First-principles data

| Formula | Space group | Case | Method | 300 K Seebeck coefficient when doped to 1e+18 carriers per cubic centimeter [uV/K] | 300 K Seebeck coefficient when doped to 1e+19 carriers per cubic centimeter [uV/K] | 300 K Seebeck coefficient when doped to 1e+20 carriers per cubic centimeter [uV/K] | 300 K Seebeck coefficient when doped to 1e+21 carriers per cubic centimeter [uV/K] |
|---|---|---|---|---|---|---|---|
| rhombohedral LiYSe2 | R-3m, No. 166 | n-type conduction | r2SCAN + SOC | -517 | -320 | -141 | -38 |